r2SCAN+rVV10 run on NaCl-type GaN with Sc substituting 58.3% of the cations, σ = 0, single SQS configuration, Sc28Ga20N48 finished: mean Ga charge state from Bader partitioning, positive for electron loss = 1.67 e, mean Sc charge state from Bader partitioning, positive for electron loss = 1.91 e, mean N charge state from Bader partitioning, positive for electron loss = -1.81 e
r2SCAN on r2SCAN+rVV10 geometries run on clean NiSi(010) (Pnma setting, b the shortest axis), C atom (bonded to 3 H and Si; one of 3 alike) of intact adsorbed SiMe3Cl, surface concentration Γ = 0.89 nm⁻² (remark: the thin slab distorts; the surface is metastable, as it has a lower form; at best metastable, as a reacted form is lower) finished: C Bader charge (ground state) = -0.73 e, highest minus lowest initial-state C 1s core-level shift (CLS) among like atoms = 0.17 eV
transition-state theory on rev-vdW-DF2//r2SCAN+rVV10 run on chlorine-passivated silicon (001) surface with 2×1 periodicity, reaction PH3(g) + Cl* → PH2* + HCl(g) (exchange with a surface group; the two bonds swap partners) at a surface Ge atom next to Si, slab model with a 2.36 nm² lateral cell (remark: not checked against measurements) finished: lg(r/s⁻¹) per free surface site, gas → TS, 1 Torr, 400 °C = -2.0, lg(r/s⁻¹) per free surface site, gas → TS, 1 Torr, 600 °C = -1.0, lg(r/s⁻¹) per free surface site, gas → TS, 1 Torr, 800 °C = -0.3, lg(r/s⁻¹) per free surface site, gas → TS, 1 Torr, 1000 °C = 0.2
ωB97X-D3(BJ) run on gaseous Ta(NtBu)(NMe2)3, name: (tert-butylimido)tris(dimethylamido)tantalum finished: ZPE = 10.183 eV
harmonic transition-state theory on optB88-vdW//rev-vdW-DF2 run on dissociation of adsorbed CHNH2 into adsorbed CHNH and H on the Co/Si-terminated CoSi(100) surface (remark: the same calculation in rev-vdW-DF2 missed its lab check on barriers) finished: log₁₀ of the forward rate constant kf (s⁻¹) at 200 °C = 3.2, log₁₀ of the forward rate constant kf (s⁻¹) at 300 °C = 5.0, log₁₀ of the forward rate constant kf (s⁻¹) at 400 °C = 6.2, log10 of the backward rate constant in site⁻¹ s⁻¹ at 300 °C and unit coverages = 5.0
B2GP-PLYP-D3(BJ)//ωB97X-D3(BJ) run on gaseous Mg(SiH3)2, name: bis(silyl)magnesium (remark: not checked against measurements) finished: vertical IP = 8.38 eV, AIE = 7.84 eV, vertical electron affinity EA_v = 0.02 eV, adiabatic electron affinity EA_ad = 0.72 eV, vertical electron detachment energy of the anion = 1.34 eV
r2SCAN+rVV10 run on clean Mo(110), reaction SiH3(NiPr2) → SiH2(NiPr2)* + H* (SiH3(NiPr2) = (diisopropylamino)silane) at a full inhibitor layer of aniline (bound by aniline → C6H6N* + ½ H2; 2.6 per nm²), 1.54 nm² of surface per supercell (remark: not checked against measurements; a product has no bond to the surface, and might desorb; other bonds change too) finished: ΔEr for forming the adsorbed products from the non-interacting reactants = -1.12 eV
PBE0-D3(BJ)//ωB97X-D3(BJ) run on EI fragmentation of gaseous Mo(OH) to Mo⁺ (Mo(OH) + e⁻ → Mo⁺ + OH + 2e⁻) (remark: not checked against measurements) finished: thermochemical onset at 0 K = 10.67 eV
HSE06 on r2SCAN+rVV10 geometries run on tetragonal ZrO2 (P42/nmc) doped with nitrogen on 3.12% of the anion sites, charge-balanced by oxygen vacancies on 1.56% of the O sites, constrained to polar-phase (001) (ε_biaxial = -2%), own most stable orientation, Zr32O61N2 per cell (remark: not checked against measurements) finished: theoretical band gap (counting any defect levels) = 4.89 eV
DFT (LDA) run on Sc-doped wurtzite AlN with Sc on 12.5% of cation sites, fully relaxed, one Al42Sc6N48 SQS, uniform switching through the layered hexagonal (P6_3/mmc) structure (remark: not checked against measurements) finished: transition-state energy for polarization switching, relative to the initial polar state = 128.5 meV per formula unit, energy difference between the reversed and initial states at fixed dopant positions = 1.1 meV per formula unit
DFT-r2SCAN run on amorphous oxide with a metal composition of In:Ga:Zn = 1:3:6, O atom (bonded to 1 In, 1 Ga and 2 Zn; 3.83 Å from the defect) at an O vacancy (charge +2; the missing O was bonded to 1 In, 2 Ga and 1 Zn; nearest metals Zn at 2.3 Å, In at 2.6 Å, Ga at 2.8 Å, Ga at 2.9 Å and Ga at 3.1 Å) (remark: such values missed their lab check; a learned potential made the glass) finished: C_Q (e²qQ/h) of ¹⁷O = 3.74 MHz, asymmetry parameter η of the electric field gradient tensor = 0.38
PBE0-D3(BJ) run on gas-phase reaction SiHMe3 → SiMe3 + H finished: length of the Si-H bond to the dissociating ligand before dissociation = 1.493 Å, total Wiberg-Mayer bond index to the leaving ligand = 0.92, relaxed force constant of the dissociating bond = 271 N/m, Bader charge of the leaving ligand in the reactant = -0.69 e, De (frozen fragment geometries) = 391 kJ mol⁻¹
DFT-r2SCAN run on amorphous oxide of In and Ga in the atomic ratio 1:1, O atom (bonded to 2 In and 1 Ga; 3.32 Å from the defect) at interstitial H (charge -1; as a hydroxyl; nearest metals Ga at 2.4 Å, Ga at 2.5 Å, Ga at 2.5 Å, Ga at 2.8 Å and In at 2.9 Å) (remark: not checked against measurements; a learned potential made the glass; it may ionize in a larger cell; metals trap two of the electrons, and in HSE06 such forms are almost never as stable as charge +1; includes a lasting rearrangement of the glass; without the cell's charged background, about 0.2 eV higher per unit of positive charge; with the core hole its sign may differ) finished: O 1s binding energy shift without final-state effects, relative to the O average in the defect-free film = -0.41 eV, O 1s binding energy shift in the initial-state approximation, relative to the same atom without the defect = 0.14 eV
ωB97M-V/SMD//B3LYP-D4 run on 1st TS of V-O scission in V2O5 wet etching (etchant HCl, water solvent, cluster model VO(OH)2-OVO(OH)2), 3 further explicit waters, etchant at 1 mol/L, its parts already together, a path on which the metal first binds the new group; at this point: V-Cl forms and H transfer finished: WBI of the V–O bond to the leaving group = 0.39, IAO partial charge of the central V = 1.43 e, net atomic charge of the leaving O from IAO population analysis = -0.77 e, Wiberg bond index of the forming V–Cl bond = 0.51
PBE0-D3(BJ) run on gas-phase reaction Sn(dmap)2 → Sn(dmap) + dmap, dmap: 1-dimethylamino-2-propoxo finished: length of the Sn-O bond to the dissociating ligand before dissociation = 2.058 Å, length of the Sn-N bond to the dissociating ligand before dissociation = 2.493 Å, total Wiberg-Mayer bond index to the leaving ligand = 0.92, Bader charge of the leaving ligand in the reactant = -0.64 e, De (frozen fragment geometries) = 414 kJ mol⁻¹
RPBE run on Al adatom on the Al/Li-terminated L1_2 Al3Li(110) surface, as-cleaved surface cell kept, top atoms shifted to the lowest minimum found (remark: the same calculation in r2SCAN missed its lab check on pure metals' adatoms; its lowest form is Al on Li's site plus Li adatom; this form of the face wouldn't be stable in equilibrium) finished: barrier height for diffusion across [001] (lowest metastable state on the path taken as zero) = 0.34 eV
r2SCAN+rVV10 run on rutile SnO2(110) fluorinated to a coverage of 9.3 F atoms/nm², reaction Sn(acac)2* + F* + Hacac(g) → Sn(acac)3* + HF(g) at a top Sn atom (originally bonded to 5 O and 1 F), periodic surface cell, 1.29 nm² in area (remark: not checked against measurements; a state may be metastable; crowded by its periodic images; sensitive to the slab's thickness) finished: ΔE of ligand uptake = 0.85 eV
PBE0-D3(BJ)//ωB97M-V run on the gas-phase reaction ZnBr2 + H2O → ZnBr(OH) + HBr (remark: not checked against measurements; the saddle lies below the separated products; the barrier from the reactants' complex may be much higher) finished: single-step enthalpy of the transition state relative to separated reactants at 298 K = 70.5 kJ mol⁻¹
PBEsol on r2SCAN+rVV10 geometries run on freestanding (-111)-oriented monoclinic Hf0.5Zr0.5O2 (P21/c) thin film with a thickness of 2 cation layers, 4 H2O adsorbed on each side of the slab per 44 Å² cell, alternating Hf and Zr cation planes (remark: the same calculation in r2SCAN+rVV10 missed its lab check) finished: surface energy per unit area (mean of both faces, relative to the crystal and free H2O at 0 K) = -0.50 J m-2, mean H2O uptake energy per molecule, relative to the adsorbate-free film (negative if downhill) = -1.099 eV
scalar-relativistic r2SCAN run on pair of neutral Sr and Tl atoms in vacuum, best candidate found for the electronic ground state finished: splitting between the two lowest-energy electron configurations found (R = 2.8 Å) = 0.15 eV, splitting between the two lowest-energy electron configurations found (R = 3 Å) = 0.13 eV
HSE06 ΔSCF on r2SCAN+rVV10 geometries run on amorphous HfO2 with 6.7 OH per nm², C atom (bonded to 2 H, O and C) of intact adsorbed EtOH, coverage 0.84 per nm² (remark: not checked against measurements; one small patch, and a learned potential made the glass) finished: core-level C 1s binding-energy shift (relative to C bonded to 2 H, O and C in gaseous EtOH) = -0.89 eV
DFT-PBEsol run on pseudomorphic Fe/Cu(100) (remark: the same calculation in r2SCAN+rVV10 missed its lab check on wetting) finished: incremental formation energy per atom of layer 1 vs. unstrained bulk metal (negative values indicate wetting) = 0.69 eV, ΔE per atom for adding monolayer 2 from unstrained bulk metal = 0.05 eV, ΔE per atom for adding monolayer 3 from unstrained bulk metal = 0.19 eV, areal energy cost of depositing the first monolayer from the bulk metal (negative if favorable) = 1.74 J m-2, Eb per atom at 1 ML vs. free atoms (positive = bound) = 4.97 eV, energy change per atom on swapping the first monolayer with the substrate's outermost layer = -0.32 eV
HSE06 ΔSCF on r2SCAN geometries run on amorphous Ga2O3, nearest metal to an H on metal at an O vacancy holding one H (charge +1) (remark: not checked against measurements; a learned potential made the glass; without the cell's charged background, about 0.2 eV higher per unit of positive charge; some sites include a lasting rearrangement of the glass) finished: ΔEB(Ga 2p) relative to the Ga average in the defect-free film (mean of 12 sites where the atom is Ga) = 0.17 eV, lower end of the range of Ga 2p binding-energy shifts ΔEb at 12 Ga sites (zero at the Ga mean of the film without defects) = -0.38 eV, highest Ga 2p core-level shift among 12 Ga sites, relative to the mean Ga 2p binding energy of the defect-free film = 0.63 eV, average Ga 2p BE shift for the 5 sites with 3 O and 1 H nearest neighbors (vs. the Ga mean in the defect-free film) = 0.09 eV, average Ga 2p BE shift for the 7 sites with 4 O and 1 H nearest neighbors (vs. the Ga mean in the defect-free film) = 0.23 eV
DFT-HSE06 run on interstitial H near the interface of SiO2 on the polar faces of 4H-SiC, 1.0 Å into the 4H-SiC from interface 1, the Si face, (0001), of 4H-SiC against SiO2, bonded to 1 C + 1 Si at charge +1, bonded to 3 Si at charge -1 (remark: one site in one model; its depth differs with its charge) finished: total spin magnetic moment (q = -1) = 0.00 Bohr magnetons, H–Si bond length, the shortest bond of the H atom, in charge state -1 = 1.78 Å, IAO partial charge on H (charge state -1) = -0.31 e